Computed values

aluminum (Fm-3m, cubic), Mo diffusion by exchange with a vacancy, substituting for Al, as a complex with a vacant Al site by r2SCAN → local magnetic moment on Mo in the most stable configuration 0 μ_B, defect relaxation volume in the ground state -6.9 Å³, shortest Mo-Al distance in the lowest-energy state 2.77 Å
zinc-blende ZnS(110), with one H2S for each top Zn, a third of them split into SH and H, band of the bend of SH bonded to Hf and Zn (the 2nd highest in wavenumber of 4 such; one mode per cell) at the reacting site after the step S-H* + HfCl4 → S-HfCl3* + HCl, 1.2 nm² cell by r²SCAN+rVV10 (remark: not checked against measurements; the product may have lower forms) → infrared intensity per cell for polarization perpendicular to the surface 1.9 km/mol
cadmium sulphide (F-43m, cubic), cleavage along the (111) plane, separated into stepped faces in a 8.31 Å by 8.31 Å, 60° simulation cell by r²SCAN+rVV10 on r²SCAN geometries (remark: not checked against measurements; may depend on the slab's thickness) → relaxed W_sep (two-surface total, lowest-energy r2SCAN geometry found) 1.424 J m⁻²
ring-opening step cyclo[C(CH2CH3)(O)CHCCCH]* -> CH3CH2C(O)CHCCCH* on the Ir(100) surface by rev-vdW-DF2 → C–C separation in the transition state of the bond undergoing scission 2.27 Å, modulus of the imaginary harmonic frequency of the transition structure on a rigid slab 394 cm⁻¹, net QTAIM charge on the adsorbate in the transition state -0.73 e, ΔZPE‡ (forward) -0.09 eV
cubic scandia, Zr–vacancy defect pair (Zr_Sc–Vac_O), lowest-energy structure taken separately for each charge by DD-r²SCAN (remark: not checked against measurements) → trace of the relaxation volume tensor for q = +1, EF at the VBM 1.6 Å³, relaxation volume of the defect with charge +1, electron chemical potential at the CBM 2.9 Å³, lower bound over defect orientations of the formation energy change per unit tensile biaxial strain in the (001) plane, charge +1, Fermi level at VBM -35 meV/%, maximum dE_f/dε over defect orientations for biaxial tensile strain in the (001) plane, q = +1, EF at the VBM -9 meV/%, dE_f/dε for uniaxial stress ∥ [110] (ε > 0 in tension, q = +1, EF = E_VBM, min. over orientations) -16 meV/%, maximum strain derivative of the defect formation energy over orientations, uniaxial tension along [110], charge state +1, Fermi level at the VBM 3 meV/%
reaction Ru(CH3)Cp(CO)2* → Ru(cyclo[CCHCHCHCH])(CH3)(CO)2* + H* on Ru(0001) by harmonic transition-state theory on r²SCAN+rVV10//rev-vdW-DF2 (remark: the same calculation in rev-vdW-DF2 missed its lab check on barriers; a ligand is bound by another atom than usual; an adsorbate's ring lies on the surface, and has nearly left its metal; it probably has a faster way to split) → log10 kb (s⁻¹ per site, unit coverages) at 300 °C -3.7
3C-silicon carbide, Mo on the Si site, 3C polytype, charge +1, spin 1/2, about D2d symmetry, nucleus: Si with 4 C at 1.88 to 1.89 Å, 6.18 Å from the atom with the most spin, mean of 8 alike by HSE06 → local spin population from Voronoi analysis 0.001 electrons
baddeleyite (zirconium dioxide), As on the O site, substitutional on Wyckoff letter e (multiplicity 4), CN(Zr) = 3, CN(O) = 1, overall mean neighbour distance 2.21 Å by HSE06 → closest arsenic–oxygen distance, charge state +7 1.74 Å, As dopant offset from the lattice site at q = +7 1.83 Å
Ge (Fd-3m), Fe on Ge's site at the 30° Shockley partial, Burgers vector 1/6⟨112⟩, line along ⟨110⟩, glide plane (111), core structure: glide set, with its core atoms paired along the line, one defect per 16.1 Å of line by r2SCAN → distance between Fe and its closest neighboring atom at the core, charge -1 2.41 Å, Löwdin charge on Fe at the dislocation core in charge state -1 0.83 e, m_Hirshfeld(Fe) at the dislocation core, q = -1 2.86 μ_B, core-centre distance of the minimum-energy site, charge -1 2.1 Å, percentage excess in Voronoi volume, in the pristine core, at its preferred site in charge state -1 8.5 %
2H-MoS2 (P63/mmc), P on S's site next to a vacancy of Mo, 2H polytype, at the measured lattice, charge -3, C1 but nearly Cs symmetry, atom: the defect's P, with 1 S and 2 Mo as neighbours by r2SCAN (remark: the structure may be metastable in r2SCAN) → largest principal self-force constant with all other atoms frozen 18.3 eV/Å², self-force constant along the middle principal axis with the rest of the lattice frozen 8.98 eV/Å², smallest eigenvalue of the on-site force-constant matrix with all other atoms held fixed 5.44 eV/Å²
hexagonal gallium(III) nitride, Fe–Be defect pair (Fe_Ga–Be_i), charge 0, Cs symmetry, local vibrational mode: the 4th highest of 4 found about its light atoms, in a phonon gap by r2SCAN → fractional contribution of the defect's beryllium atom to the kinetic energy of the mode 0.50, mode KE fraction on one Fe (2.04 Å from defect Be) 0.07, angle between the c axis and the displacement of the defect Be atom 89 °
pristine β-Si3N4(0001), C atom (in CH3; bonded to 3 H, and to Si of the surface) of reacted SiHMe3 (split into C2H7Si (on N and Si) and CH3 (on Si)), 0.67 nm⁻² coverage by PBEsol ΔSCF on r²SCAN+rVV10 geometries (remark: not checked against measurements; the surface is metastable, as it has a lower form; other products may be lower) → core-level C 1s binding-energy shift (relative to C bonded to 3 H and Si in gaseous SiHMe3) -0.66 eV
surface step SiH3CH3(ads) → CH3(ads) + SiH3(ads) on Ni/Si-terminated NiSi(111) with a preadsorbed Cp coverage of 1.9 nm⁻², A = 1.54 nm² by harmonic transition-state theory on r²SCAN+rVV10//rev-vdW-DF2 (remark: the same calculation in rev-vdW-DF2 missed its lab check on clean surfaces' barriers; an adsorbed state may be short-lived; only an estimate, as no saddle converged) → log10 of the forward rate constant in s⁻¹ at 200 °C 2.4, log10 of the forward rate constant in s⁻¹ at 300 °C 3.8, log10 of the forward rate constant in s⁻¹ at 400 °C 4.7
rhombohedral LAO, Mn on the Al site, lowest-energy structure taken separately for each charge by HSE06 (remark: rough, as the host's stress is far from linear; the supercell may bias an open shell's anisotropy; not checked against measurements) → hydrostatic strain-induced shift in formation energy for charge state q = 0 at ΔV/V = -1.5% 118 meV, hydrostatic strain-induced shift in formation energy for charge state q = 0 at ΔV/V = +1.5% -114 meV, formation enthalpy change of the defect in charge state 0 with +2% equibiaxial strain in the (001) plane -265 meV, formation enthalpy change of the defect in charge state 0 with uniaxial loading along [100] to -1% strain, preferred orientation -12 meV, formation enthalpy change of the defect in charge state 0 with uniaxial loading along [100] to +1% strain, preferred orientation -54 meV
In2O3 with an amorphous structure, In atom (neighbours O at 2.07, 2.09, 2.17, 2.18 and 2.30 Å; nearest metal In at 3.14 Å; 5.12 Å from the defect) at an O vacancy with one H 3.3 Å away (charge 0; as H on metal; the missing O was bonded to 3 In; the metals nearest to the vacant site are In at 1.6 Å, In at 2.1 Å, In at 2.4 Å, In at 3.1 Å and In at 3.8 Å) by HSE06 on r²SCAN geometries (remark: not checked against measurements; a learned potential made the glass; this method's Ga and In couplings were 30 to 70% too small in two measured radicals; the isotropic part lacks core polarization; this form is never the stable one in HSE06) → isotropic hyperfine parameter a for In-115 110 MHz, smallest-magnitude principal value of the ¹¹⁵In hyperfine tensor 107 MHz, second-strongest principal hyperfine coupling to the indium-115 nucleus 107 MHz, ¹¹⁵In hyperfine interaction along the principal axis of strongest coupling 116 MHz
amorphous-phase ZnSnO3, reaction Zn-O + H2O → Zn-OH + H-O of one molecule with one Zn-O bond, one representative bond of length 1.99 Å between the attacked Zn (bound to 4 O) and the departing O (bound to 4 Zn, at 90°, 109° and 113° to the bond) by PBE0-D3(BJ) on r²SCAN+rVV10 geometries (remark: the same calculation in r2SCAN+rVV10 missed its lab check on reaction energies; a learned potential made the glass; other bonds change too; the search is unsure in glasses with a metal; the energy may include a settling of the glass; the search may have missed a lower form) → ΔrE relative to the infinitely separated molecule and glass, negative if exoergic 1.43 eV
aqueous conversion of [In(C4H4O6)(OH)(H2O)4] (octahedral, singlet, ligand bound by 1 carboxyl O, protonated at alcohol O ×2) to [In(C4H4O6)(OH)(H2O)2] (octahedral, singlet, ligand bound by 1 alcohol OH and 2 carboxyl O, protonated at alcohol O and coordinated alcohol O), balanced by liquid water; ligand, in any protonation state: L-tartrate by ωB97M-V/SMD//B3LYP-D4 with no outer waters (remark: not checked against measurements) → change in standard Gibbs free energy at 25 °C -7.0 kJ mol⁻¹
amorphous Ga-Zn-O with Ga:Zn = 1:5, Zn atom (bonded to 4 O; 3.52 Å from the defect) at an O vacancy with one H 2.3 Å away (charge -1; as H on metal; the missing O was bonded to 2 Ga and 1 Zn; the metals nearest to the vacant site are Ga at 1.6 Å, Ga at 1.8 Å, Zn at 2.5 Å, Zn at 2.9 Å and Zn at 3.3 Å) by r2SCAN (remark: such values missed their lab check; a learned potential made the glass; metals trap two of the electrons, and in HSE06 such forms are almost never as stable as charge +1) → C_Q (e²qQ/h) of ⁶⁷Zn 11.4 MHz, electric-field-gradient (EFG) asymmetry η 0.50
rutile titania, Sr on the Ti site, optimal growth conditions for doping, Sr at -6.2 eV and Ti at -7.76 eV on a chemical-potential scale where the pure elements are 0 by r²SCAN with HSE06 band edges (remark: not converged with the cell's size; not checked against measurements) → ΔEf(q = 0) with the Fermi energy at the VBM 5.07 eV
hydroxylated m-HfO2(-111) with 2.3 terminal and 2.3 bridging OH groups per nm², band of the O-H stretch of hydrogen-bonded OH bonded to two Hf (2 modes per cell) at the reacting site before the step O-H* + Si2Cl6 → O-Si(SiCl3)Cl2* + HCl (SiCl3 = trichlorosilyl), simulation cell of 1.3 nm² by r²SCAN+rVV10 (remark: such values missed their lab check in r2SCAN+rVV10) → intensity-weighted centroid of the harmonic frequencies 3110 cm⁻¹, harmonic frequency with H replaced by D 2269 cm⁻¹
H2O2/F⁻-mediated oxidation of the Ge-Ge bond of GeH2(GeH3)-GeH3 (cluster model for Ge) in water, microsolvated by 3 additional waters, 1 M etchant with its components preassociated, oxidation in a single step by r²SCAN-D4/SMD//B3LYP-D4 (remark: this method missed its lab check; another saddle is lower in this method; ωB97M-V's barriers for Ge and SiGe are far above those from measured etch rates) → Gibbs free energy barrier at 25 °C (largest rise from the reactants or any preceding minimum) 127.4 kJ mol⁻¹, log10 of the Eyring rate constant per bond (s⁻¹) at 25 °C and 1 M preassociated etchant -9.5
Si0.5Ge0.5(100) bearing OH at the Si end and H at the Ge end of each dimer, zigzagging along the dimer row, band of the Si-O stretch of OH bonded to Si (mixed with the bend of OH bonded to Si; motion of the slab's own bonds; the higher in wavenumber of 2 such; 2 modes per cell) at the reacting site before the step O-H* + MoO2Cl2 → O-MoO2Cl* + HCl, simulation cell of 1.2 nm² by PBEsol (remark: not checked against measurements; one random arrangement of the alloy; rough, from few k-points) → IR intensity per cell summed over both in-plane directions 160 km/mol
gaseous Al2(OSiMe3)2Cl4, from the crystalline phase in P21/c with Z_prim = 2 by rev-vdW-DF2 → smallest harmonic vibrational wavenumber ν̃_min 19 cm⁻¹
cleavage of the Si–O bond in Si(OH)3-OH by aqueous HF2⁻, 1 M etchant, 6 more waters treated explicitly, associative channel, distinct from the lowest-lying path found by ωB97M-V/SMD//B3LYP-D4 (remark: this method missed its lab check) → Gibbs free energy barrier at 25 °C (largest rise from the reactants or any preceding minimum) 61.4 kJ mol⁻¹